Simulation summary

Compound	Symmetry	Method	Remark	Result	expt.
Ag3Bi4O12	R-3	DFT-r2SCAN	-	maximum on-site magnetic moment 0.38 μB; magnetisation μ_0M 0.05 T; magnitude of the spin polarization at the Fermi level 93 %; FM stabilisation energy against the most favourable competing order 13 meV per magnetic atom	-
ordered Cs4.5K1.5MnW2O12	P1	r2SCAN+U	the magnetic order is undecided	maximum on-site magnetic moment 0.83 μB; magnetisation μ_0M 0.03 T; FM stabilisation energy against the most favourable competing order 0.0 meV per magnetic atom	-
LiV4O10	C2/m	DFT-r2SCAN	the magnetic order is undecided	maximum on-site magnetic moment 0.23 μB; magnetisation μ_0M 0.00 T; magnitude of the spin polarization at the Fermi level 0.00 %; FM stabilisation energy against the most favourable competing order -1 meV per magnetic atom	-
AlIrV2O8	Cmm2	r2SCAN+U	-	maximum on-site magnetic moment 0.86 μB; magnetisation μ_0M 0.00 T; magnitude of the spin polarization at the Fermi level 0.00 %	-
ordered Ti3Ge0.5Si0.5	P-4	DFT-r2SCAN	-	maximum on-site magnetic moment 0.63 μB; magnetisation μ_0M 0.01 T; magnitude of the spin polarization at the Fermi level 14 %; FM stabilisation energy against the most favourable competing order -25 meV per magnetic atom	-
ReC12As3N12F32	P1	DFT-r2SCAN	the magnetic order is undecided	maximum on-site magnetic moment 0.85 μB; magnetisation μ_0M 0.03 T; FM stabilisation energy against the most favourable competing order 0.0 meV per magnetic atom	-
Mn7Co	Im-3m	DFT-r2SCAN	-	maximum on-site magnetic moment 3.71 μB; magnetisation μ_0M 0.59 T; magnitude of the spin polarization at the Fermi level 18 %; FM stabilisation energy against the most favourable competing order -198 meV per magnetic atom	-
NiFe4Te4	Pmm2	DFT-r2SCAN	-	maximum on-site magnetic moment 3.06 μB; magnetisation μ_0M 0.00 T; magnitude of the spin polarization at the Fermi level 0.00 %; FM stabilisation energy against the most favourable competing order -84.6 meV per magnetic atom	-
Lu2Y5Ni2	C2/c	r2SCAN+rVV10	the magnetic order is undecided	maximum on-site magnetic moment 0.40 μB; magnetisation μ_0M 0.07 T; magnitude of the spin polarization at the Fermi level 8 %	-
V16N17	P1	DFT-r2SCAN	the magnetic order is undecided	maximum on-site magnetic moment 0.16 μB; magnetisation μ_0M 0.03 T; magnitude of the spin polarization at the Fermi level 1 %; FM stabilisation energy against the most favourable competing order -1 meV per magnetic atom	-
honeycomb sodium iridate	-	DFT-r2SCAN	the magnetic order is undecided	maximum on-site magnetic moment 0.45 μB; magnetisation μ_0M 0.00 T; magnitude of the spin polarization at the Fermi level 0.00 %; FM stabilisation energy against the most favourable competing order -1 meV per magnetic atom	ordered moment = 0.22 μB (for Ir, zigzag order, neutron diffraction)
gadolinium arsenate (GdAsO4)	I41/a	DFT-r2SCAN	-	maximum on-site magnetic moment 6.89 μB; magnetisation μ_0M 0.00 T; FM stabilisation energy against the most favourable competing order -1 meV per magnetic atom	-
CsNi2SiO3(AsO4)	R-3	DFT-HSE06	-	maximum on-site magnetic moment 1.74 μB; magnetisation μ_0M 0.00 T; FM stabilisation energy against the most favourable competing order -2 meV per magnetic atom	-
Ni3Ir	Pm-3m	DFT-r2SCAN	-	maximum on-site magnetic moment 0.93 μB; magnetisation μ_0M 0.83 T; magnitude of the spin polarization at the Fermi level 60 %; FM stabilisation energy against the most favourable competing order 36 meV per magnetic atom	-
CsMgMnSbO6	P-1	DFT-PBEsol	-	maximum on-site magnetic moment 2.38 μB; magnetisation μ_0M 0.00 T; FM stabilisation energy against the most favourable competing order -7 meV per magnetic atom	-
NaGdI4	P2/c	DFT-r2SCAN	-	maximum on-site magnetic moment 7.00 μB; magnetisation μ_0M 0.00 T; FM stabilisation energy against the most favourable competing order -1 meV per magnetic atom	-
CaV3O4	Cmmm	r2SCAN+U	-	maximum on-site magnetic moment 2.23 μB; magnetisation μ_0M 0.00 T; FM stabilisation energy against the most favourable competing order -226 meV per magnetic atom	-
La3SbN	Cmcm	DFT-r2SCAN	-	maximum on-site magnetic moment 0.12 μB; magnetisation μ_0M 0.00 T; magnitude of the spin polarization at the Fermi level 0.00 %	-
CeMo6Se6S2	R-3	DFT-PBEsol	-	maximum on-site magnetic moment 0.45 μB; magnetisation μ_0M 0.00 T; FM stabilisation energy against the most favourable competing order -5 meV per magnetic atom	-
Mn11GaGe11O33(BO3)	P1	r2SCANh	the magnetic order is undecided	maximum on-site magnetic moment 4.29 μB; magnetisation μ_0M 0.08 T; FM stabilisation energy against the most favourable competing order -17 meV per magnetic atom	-
Np4Te5	I4/m	DFT-r2SCAN	the magnetic order is undecided	maximum on-site magnetic moment 3.97 μB; magnetisation μ_0M 0.64 T; magnitude of the spin polarization at the Fermi level 53 %	-
Ni3Pt13Cu2	P-31m	DFT-r2SCAN	-	maximum on-site magnetic moment 1.23 μB; magnetisation μ_0M 0.15 T; magnitude of the spin polarization at the Fermi level 1 %; FM stabilisation energy against the most favourable competing order -22 meV per magnetic atom	-
Ba2Sr4NiCoFeMo3O18	P3	DFT-r2SCAN	-	maximum on-site magnetic moment 3.73 μB; magnetisation μ_0M 0.16 T; magnitude of the spin polarization at the Fermi level 100 %; FM stabilisation energy against the most favourable competing order -20 meV per magnetic atom	-
AgNiF3	Pnma	DFT-r2SCAN	-	maximum on-site magnetic moment 1.69 μB; magnetisation μ_0M 0.00 T; FM stabilisation energy against the most favourable competing order -80 meV per magnetic atom	-
CsSc2PaS4	P-6m2	DFT-r2SCAN	the magnetic order is undecided	maximum on-site magnetic moment 0.82 μB; magnetisation μ_0M 0.00 T; magnitude of the spin polarization at the Fermi level 0.00 %; FM stabilisation energy against the most favourable competing order -1 meV per magnetic atom	-
lanthanum monosilicide (LaSi)	Cmcm	r2SCAN+rVV10	-	maximum on-site magnetic moment 0.16 μB; magnetisation μ_0M 0.00 T; magnitude of the spin polarization at the Fermi level 0.00 %; FM stabilisation energy against the most favourable competing order -14 meV per magnetic atom	-
Cr2P	P21/m	DFT-r2SCAN	-	maximum on-site magnetic moment 2.11 μB; magnetisation μ_0M 0.00 T; magnitude of the spin polarization at the Fermi level 0.00 %; FM stabilisation energy against the most favourable competing order -139 meV per magnetic atom	-
chromium arsenate (CrAsO4)	Cmcm	DFT-r2SCAN	-	maximum on-site magnetic moment 2.38 μB; magnetisation μ_0M 0.00 T; FM stabilisation energy against the most favourable competing order -12 meV per magnetic atom	-
orthorhombic SrIrO3	-	DFT-r2SCAN	-	maximum on-site magnetic moment 0.46 μB; magnetisation μ_0M 0.19 T; magnitude of the spin polarization at the Fermi level 87 %; FM stabilisation energy against the most favourable competing order 18 meV per magnetic atom	-
CdSc22TcSe24S24	P1	DFT-r2SCAN	the magnetic order is undecided	maximum on-site magnetic moment 1.95 μB; magnetisation μ_0M 0.02 T; FM stabilisation energy against the most favourable competing order 0.0 meV per magnetic atom	-
FePt2	Immm	DFT-r2SCAN	-	maximum on-site magnetic moment 3.38 μB; magnetisation μ_0M 1.04 T; magnitude of the spin polarization at the Fermi level 22 %; FM stabilisation energy against the most favourable competing order 66.9 meV per magnetic atom	-
Ba3La7Cr7Ti3O30	P1	r2SCAN+U	the magnetic order is undecided	maximum on-site magnetic moment 2.37 μB; magnetisation μ_0M 0.06 T; FM stabilisation energy against the most favourable competing order -51 meV per magnetic atom	-